Computed values

PBEsol predicts that a single Ru adatom on W(110) with 0.25 ML Co substituted into the top layer (remark: the added element's arrangement is assumed) has a shortest interatomic distance to W at the top of the lowest hopping barrier of 2.29 angstrom, a z_TS − z_top(clean) for the lowest-barrier hop of 1.84 angstrom, a Bader charge in the transition state (TS) of the easiest hop of -0.47 e and an adatom local spin magnetic moment, magnitude, by Hirshfeld analysis at the saddle of the minimum-barrier hop of 0.05 Bohr magnetons.